Calculated properties

1. TiN [Fm-3m], cleavage fracture on a (100) plane decorated with P_N substitutional defects, areal density of P 2.79 per nm² (1 every 4 planar primitive cells), neutral cell, cut across a 2.12 Å interlayer gap, mixed Ti/N termination on each face: r2SCAN+rVV10 on r2SCAN geometries (remark: not checked against measurements) change in relaxed work of separation per P atom (bulk-to-surface segregation energy, negative if embrittling) -3.68 eV, relative change in relaxed cleavage energy compared with the pristine crystal -46.1 %, ideal work of separation to form two relaxed surfaces 1.929 J m-2